With PBE+D3(BJ), we obtain for a neutral Li vacancy in LiB2C4 (Cmmm) (28-atom cell, from the pure elements) (remark: doubtful: it includes the strain energy of another functional's geometry) a formation energy E_f of 2.56 eV.

In experiments on bulk MgSiO3 (enstatite, Pbca), the band gap is 8.8 eV (300 K, normal-incidence specular reflectance). With DFT-PBEsol, we obtain for the (100) MgSiO₃ surface (No. 12) (slab thickness = 10.3 Å) a computed energy gap of 3.18 eV.

Calculations on the (110) chalcopyrite CuGaSe₂ surface (No. 122) (slab thickness = 7.8 Å) with DFT-PBE (remark: doubtful: it includes the strain energy of another functional's geometry) yield a γ_surf of 0.30 J/m2.

With PBE+D3(BJ), we obtain for the (0001) β-Si₃N₄ surface (No. 176) (slab thickness = 7.3 Å) an ionization potential (IP) of 5.77 eV.

With GLLB-SC, we obtain for the (112̄0) facet of beryllium zinc sulfide BeZnS₂ (No. 160) (slab thickness = 7.2 Å) a computed minimum direct energy gap of 5.468 eV.

Calculations on Cs₃BrI₂ (No. 65) with PBE0@PBE yield a computed minimum direct energy gap of 5.735 eV.

With DFT-PBEsol, we obtain for the (010) facet of V-Co-Cu compound VCoCu (No. 44) (slab thickness = 10.5 Å) a computed energy gap of 0.00 eV.

Calculations on the (112̄0) facet of Pd-Fe compound PdFe (No. 166) (slab thickness = 6.8 Å) with SevenNet-0 (machine-learned potential) yield a γ_surf of 2.03 J/m2.

Calculations on KAgSiO₃ (No. 15) with MACE-MPA-0 (machine-learned potential) yield a G_VRH of 23.35 GPa and a Hill Young's modulus E_H of 57.76 GPa.

Calculations on a sheet of Sb2AsClBr2 (Pmn21) (2 layers) with PBE+D3(BJ) (remark: doubtful: the cells may differ in a second way, such as a distortion that only some of them made, so their differences needn't come from the stated change) yield a mean nearest-neighbour (NN) spacing of 2.748 angstrom, a vertical distance between the top and bottom atoms of 16.76 angstrom and an avg. interlayer spacing of 8.449 angstrom.

Calculations on HfWN2O2 (Pc) with PET-OMat-S (machine-learned potential) yield an average volume per atom of 11.1 Å^3/atom.

With DFT-PBEsol, we obtain for Ag substituting for Hg in HgBa2CuO4 (P4/mmm) (1 in 4) (remark: doubtful: it includes the strain energy of another functional's geometry) a substitution energy E_sub of 0.41 eV.

With DFT-PBE, we obtain for a neutral As vacancy (site 2 of 2) in TiP-type ZrAs (P63/mmc) (32-atom cell) a mean radial shift ⟨Δr⟩ of the defect's first neighbours (negative if inward) of 0.084 angstrom and a maximum displacement of a host atom from its unrelaxed position of 0.097 angstrom.

With r2SCAN+rVV10, we obtain for a free-standing 2D crystal of ordered Hf₀.₅Zr₀.₅Se₂ (No. 12) (number of layers: 2) an ionization potential (IP) of 5.81 eV.

Calculations on ordered Al₀.₅Ga₁.₅O₃ (No. 8) with DFT-PBEsol yield a formation energy per atom of -2.26 eV per atom.

With r2SCAN+rVV10, we obtain for the (110) surface of VFe (Pm-3m) (4.0 Å film) (remark: doubtful) a work function φ of 4.53 eV.